Calculated properties

According to r²SCAN+rVV10, InGa2As3 in Cc (at 300 K) has a cutoff frequency for 50% of the phonon heat transport in 100 nm grains of 65 1/cm and a cutoff frequency for 90% of the phonon heat transport in 100 nm grains of 145 1/cm. At the r²SCAN level, dolomite-type BaTi(BO3)2 (300 K) shows a cutoff frequency for 50% of the phonon heat transport in 100 nm grains of 162 1/cm and a cutoff frequency for 90% of the phonon heat transport in 100 nm grains of 378 1/cm. At the r²SCAN+rVV10 level, In2SnSe in I-42d (600 K) shows a cutoff frequency for 50% of the phonon heat transport in 100 nm grains of 31 1/cm and a cutoff frequency for 90% of the phonon heat transport in 100 nm grains of 87 1/cm. At the r²SCAN+rVV10 level, NaLuCl4 in Pbcn (300 K) shows a cutoff frequency for 50% of the phonon heat transport in 100 nm grains of 30 1/cm and a cutoff frequency for 90% of the phonon heat transport in 100 nm grains of 121 1/cm.